DFT results

| Formula | Symmetry | System | Functional | Remark | Result |
|---|---|---|---|---|---|
| polar orthorhombic (Pca21) HfO2 with N on 1.56% of the anion sites and F on 1.56% of the anion sites | - | no applied stress, Hf₃₂O₆₂NF model cell, single-domain crystal, axis convention: 1 the longest axis, 3 parallel to P on the fluorite-referenced branch | HSE06 | not checked against measurements | elastic constant C11 384 GPa; elastic constant C22 422 GPa; elastic constant C33 419 GPa; elastic constant C23 135 GPa; elastic constant C13 108 GPa; elastic constant C12 145 GPa |
| the reaction AlH3* + ScBr3* → AlH3Br* + ScBr2* on Al/Sc-terminated Al3Sc(111) | - | - | harmonic transition-state theory on optB88-vdW//rev-vdW-DF2 | the same calculation in rev-vdW-DF2 missed its lab check on barriers; the saddle is only one stage's, and another may be higher; DFT didn't follow the whole path | log10 of the forward rate constant in s⁻¹ (200 °C, per site at unit coverages) 0.9; log10 of the forward rate constant in s⁻¹ (300 °C, per site at unit coverages) 3.1; log10 of the forward rate constant in s⁻¹ (400 °C, per site at unit coverages) 4.7 |
| ceria (CeO2) | Fm-3m | Zn on Ce's site | HSE06 | a charge may not be stable | emission width at 300 K (electron capture at charge +1) 0.76 eV |
| isolated Al₂O₃(001) slab of 6 cation layers built from the θ phase (C2/m) | - | indexed on a 11.8 × 2.9 × 5.6 Å cell, 2×1 cell, with 1 × (O added as a peroxide) on each face per 34 Å² cell | r2SCAN+rVV10 | not checked against measurements; rough | energy of a triplet state above the singlet 3.7 eV |
| gas-phase ion-pair formation e⁻ + AlMe2(SMe) → AlMe2⁺ + SMe⁻ + e⁻ | - | - | ωB97M-V//ωB97X-D3(BJ) | not checked against measurements | thermochemical threshold energy at 0 K 8.20 eV |
| symmetric tilt grain boundary (332)[1-10] of C11b-type MoSi₂ | - | - | r2SCAN + Landauer transport | this method missed its lab check on pure metals' clean boundaries; sensitive to the cell, as the crystal has few channels | specific resistance 16.7 fΩ m²; mean electron reflection probability 66.4 %; Landauer conductance per area 0.03972 ×10¹⁵ S/m² |
| SiHF* → SiH* + F* on the Si-terminated C54-TiSi₂(111) surface | - | - | rev-vdW-DF2 | not checked against measurements | reaction energy (each species adsorbed separately) 0.28 eV |
| amorphous InGaZnO4 of low density (5.53 g/cm³) | - | In atom (neighbours O at 2.08, 2.11, 2.17, 2.17, 2.29 and 2.59 Å; nearest metal In at 3.18 Å; 5.01 Å from the defect) at an O vacancy (charge +1; the missing O was bonded to 4 In; nearest metals In at 2.2 Å, In at 2.3 Å, In at 2.5 Å, In at 2.5 Å and Ga at 3.5 Å) | r2SCAN | a learned potential made the glass; this form is never the stable one in HSE06 | net s spin on the atom (in its PAW sphere) 0.003 electrons; net p spin on the atom (in its PAW sphere) 0.002 electrons; net d spin on the atom (in its PAW sphere) 0.001 electrons |
| [PO₂(OH)₂]- in aqueous media | - | T-4 geometry, singlet spin state | B3LYP-D4/C-PCM with no outer waters | - | highest harmonic wavenumber 3764 cm-1 |
| monoclinic HfO₂ | P2₁/c, monoclinic | osmium substitutional on hafnium (Os_Hf), total magnetic moment 2 μB for q = +2 and 3 μB for q = +1 | DD-r2SCAN | a lower electronic state was found; the host also self-traps holes; such values missed their lab check | vertical emission energy if radiative (hole capture at charge +1) 0.21 eV; vertical photoionization energy (hole release from charge +2) 3.36 eV |
| isolated neutral H–O diatomic system | - | lowest state identified, atoms colliding head-on, vs. initial relative kinetic energy | scalar-relativistic Hartree-Fock | not checked against measurements | distance of closest approach (at 1000 eV) 0.0766 Å |
| a 4-atom Al cluster on Si(111), with one H on each top Si atom | - | lowest heaped or upright form | r2SCAN+rVV10 | the heaped form may be barely stable, or a saddle | shortest Al-Al distance within the cluster 2.54 Å; shortest distance to a surface H atom 1.72 Å; net Hirshfeld spin moment on the cluster 0.0 μB; adhesion energy against the free cluster frozen in this shape (positive if bound) 0.72 eV |
| Ru₂Si | Pnma, orthorhombic | ideal stoichiometry | RPBE + transition-state theory with r2SCAN vibrations | the same calculation in r2SCAN missed its lab check on diffusion in compounds; a lower path may exist | Arrhenius activation energy at 300 °C of the net-transport (not tracer) diffusivity of Ru (along b) 2.78 eV; log10 of the net-transport (not tracer) diffusivity of Ru in cm²/s at 100 °C (along b) -38.4; log10 of the net-transport (not tracer) diffusivity of Ru in cm²/s at 300 °C (along b) -25.3; log10 of the net-transport (not tracer) diffusivity of Ru in cm²/s at 400 °C (along b) -21.6 |
| (101) surface of α-cristobalite SiO₂ with 4.9 F/nm² | - | ligand transfer F* + NbCl5 → Cl* + NbFCl4, which hands Cl to a top Si atom (originally bonded to 3 O and 1 F), 1.63 nm² supercell | transition-state theory on RPBE//r2SCAN+rVV10 | r2SCAN+rVV10 missed its lab check on barriers; a higher saddle may lie on the way | log10 of the rate of crossing the barrier in s⁻¹ (from the gas at 1 Torr, per free site, 150 °C) -21.7; log10 of the rate of crossing the barrier in s⁻¹ (from the gas at 1 Torr, per free site, 250 °C) -17.6; log10 of the rate of crossing the barrier in s⁻¹ (from the gas at 1 Torr, per free site, 350 °C) -14.8 |
| Ti(CH3CH(CH3)O)2(NH3) adsorbed on N/Ti-terminated TiN(100) | - | - | optB88-vdW//rev-vdW-DF2 | the same calculation in rev-vdW-DF2 missed its lab check | formation energy (against Ti(s), CH4(g), H2O(g), NH3(g) and H2(g)) -0.56 eV |
| gas-phase reaction RuF5 + SiH4 → RuHF4 + SiH3F | - | - | ωB97M-V//PBE0-D3(BJ) | not checked against measurements; the reactants first form a complex; oxidative addition wasn't searched | activation enthalpy at 298 K (one step, from separated reactants) -49.9 kJ/mol; Gibbs energy of activation at 298 K and 1 bar (one step, from separated reactants) -7 kJ/mol; Gibbs energy of activation at 500 K and 1 bar (one step, from separated reactants) 24 kJ/mol; Gibbs energy of activation at 700 K and 1 bar (one step, from separated reactants) 54 kJ/mol |
| gas-phase reaction MoH2Cp2 → MoCp2 + H2 | - | - | r2SCAN-D4//ωB97M-V | the same calculation in ωB97M-V missed its lab check on main-group barriers; a bond opens before this saddle, over an unknown barrier; the products need a change of spin | activation enthalpy at 298 K (one step) 155.5 kJ/mol |
| freestanding (111)-oriented Hf₀.₅Zr₀.₅O₂ thin film 5 cation layers thick, cut from the ferroelectric orthorhombic Pca2_1 phase | - | polar c axis, alternating Hf/Zr planes, Cl⁻ and H⁺ added to the positive and negative faces respectively, 1 of each per 45 Å² surface cell | LDA on r2SCAN+rVV10 geometries | not checked against measurements | surface energy (mean of both faces, relative to the crystal and free HCl at 0 K) 1.1 J/m2; energy relative to the bulk monoclinic (P21/c) phase and free HCl at 0 K 350.7 meV per cation; energy of the crystal that it was cut from relative to the bulk monoclinic (P21/c) phase 43.3 meV per cation; energy change from the bare film (per pair of charges put on the faces, taking up HCl, negative if favorable) -2.862 eV |
| fcc Ir | - | - | PBEsol + Boltzmann transport with electron-phonon scattering | the same calculation in r2SCAN missed its lab check on Hall coefficients for a constant mean free path | ordinary weak-field Hall coefficient at 295 K (negative if electron-like) 0.405 ×10⁻¹⁰ m³/C; phonon-limited Hall mobility at 295 K 9.5 cm²/(V s) |
| RhSc₃C₄ | C2/m, monoclinic | r2SCAN cell and atomic positions, with b > a > c | LAK + Boltzmann transport with a constant mean free path | the same calculation in r2SCAN missed its lab check; so anisotropic that a polycrystal's value can lie far from the mean | ordinary weak-field Hall coefficient at 295 K (negative if electron-like) (averaged over directions) 11.5 ×10⁻¹⁰ m³/C |
| interstitial H in amorphous In-Ga-Zn-O with an In:Ga:Zn atomic ratio of 2:2:1 | - | E_F at CBM, ½H₂ as reference state, 168-atom structure no. 2 | HSE06 (relaxed in HSE06) | a learned potential made the glass; the activation energy is too high, to judge by measurements | lowest formation energy plus long-range migration barrier (charge +1) 0.30 eV |
| Σ7 (21-30)[0001] symmetric tilt grain boundary in hcp Ru | - | - | LAK + Landauer transport | the same calculation in r2SCAN missed its lab check | specific resistance 0.579 fΩ m²; mean electron reflection probability 45.9 %; Landauer conductance per area 0.7924 ×10¹⁵ S/m² |
| bare W(110) surface | - | reaction WF5* → WF4* + F* (further dissociation; following WF6 → WF5* + F*; the grafted W is bonded to four W of the surface), 1.13 nm² supercell | rev-vdW-DF2//r2SCAN+rVV10 | not checked against measurements | reaction energy -0.54 eV; reaction energy (to the product, at the best site found) -0.63 eV |
| single adatom of Ru on Co(0001) with one quarter of its top-layer sites taken by Al | - | - | r2SCAN+rVV10 | not checked against measurements; the added element's arrangement is assumed | hopping diffusion barrier in the easiest direction 0.767 eV |
| polar orthorhombic (Pca21) ZrO2 with Al on 6.25% of the cation sites and Ta on 6.25% of the cation sites | - | stress-free, one quasi-random Zr28Al2Ta2O64 cell, uniform polarization reversal with the polar and spacer layers swapping roles | HSE06 on r2SCAN+rVV10 geometries | not checked against measurements; the band's highest image may be no saddle; may be too low, as this method's own top may lie elsewhere; another path to the same state is lower | switching barrier 4.7 meV per formula unit |
| SiI₂CH₂CHCH₂* fragmentation step giving CH₂CHCH₂* + SiI₂* on a NiSi(111) slab with an Ni/Si mixed termination | - | - | harmonic transition-state theory on RPBE//rev-vdW-DF2 | the surface itself rearranges; a bond is so stretched that an adsorbate may be little more than its pieces; no saddle was found on the path | log10 of the backward rate constant in s⁻¹ (300 °C, per site at unit coverages) -2.8 |
| disordered RuO2 layer on Ru(0001), with 3.8 OH per nm² (a model of ruthenium's native oxide) | - | reaction O-H* + HfCl4 → O-HfCl3* + HCl at a full inhibitor layer of acetylacetone (enol) (bound by Hacac + OH* → C5H7O2* + H2O; 2.5 per nm²), 1.57 nm² cell | optB88-vdW//r2SCAN+rVV10 | not checked against measurements; its electronic state is in doubt; one patch of a glass that a learned potential made | reaction energy (from the separated reactants to the separated products) -1.41 eV |
| gas-phase reaction SiMe(OMe)3 + HF → SiF(OMe)3 + CH4 | - | - | ωB97M-V//PBE0-D3(BJ) | - | reaction enthalpy at 298 K -149.5 kJ/mol; Gibbs energy of reaction at 298 K and 1 bar -145 kJ/mol; Gibbs energy of reaction at 500 K and 1 bar -142 kJ/mol; Gibbs energy of reaction at 700 K and 1 bar -138 kJ/mol |
| w-AlN | - | germanium substitutional on nitrogen (Ge_N), charge +1, spin 1, about Cs symmetry, nucleus: Ge with 4 Al at 2.28 to 2.42 Å, part of the defect and with the most spin | HSE06 | - | quadrupole coupling eQVzz/h of ⁷³Ge 140 MHz; field-gradient asymmetry η 0.01; net spin on the atom (in its Voronoi cell) 0.933 electrons; net s spin on the atom (in its PAW sphere) 0.014 electrons; net p spin on the atom (in its PAW sphere) 0.628 electrons; net d spin on the atom (in its PAW sphere) 0.003 electrons |
| gas-phase W(CO)₅(N₂) fragmentation yielding W(CO)₅ and N₂ | - | - | ωB97M-V//ωB97X-D3(BJ) | not checked against measurements | bond dissociation energy at 0 K 0.96 eV |
| the aqueous reaction Si(OH)2(OSiH3)(CH2CH3) + HF → SiF(OH)2(CH2CH3) + SiH3(OH) | - | undissociated molecules at 1 mol/L in pure water, no explicit solvent | ωB97M-V/SMD//B3LYP-D4 | checked against only a few measurements; the continuum hydrates HF too weakly | Gibbs energy of reaction at 25 °C -31.9 kJ/mol; electronic energy of reaction -26.8 kJ/mol |
| wurtzite-structure AlN with 16.7% of its cation sites occupied by Y | - | (0001) growth plane, +2% biaxial strain, one quasi-random Al₄₀Y₈N₄₈ simulation cell, free of domain walls | r2SCAN | not checked against measurements | piezoelectric constant e33 2.09 C/m²; piezoelectric constant e31 -0.58 C/m²; piezoelectric constant e15 -0.22 C/m²; piezoelectric constant e31,f of a clamped film -1.47 C/m² |